Ti₁₁SbAl₄C₈ (Aem2, #39) (far pair) was studied in DFT (r2SCAN), where its shortest Sb···Sb pair distance d_min equals 5.297 Å.